| formula | system | method | remark | C_Q(¹⁷O) [MHz] |
|---|---|---|---|---|
| low-density a-InGaZnO4 (ρ = 5.53 g/cm³) | O atom (bonded to 4 In; 3.14 Å from the defect) at interstitial H (charge +1; as a hydroxyl; nearest metals Zn at 2.4 Å, Ga at 2.5 Å, Ga at 2.5 Å, In at 2.6 Å and In at 3.0 Å) | HSE06 on r2SCAN geometries | such values missed their lab check; a learned potential made the glass | 2.61 |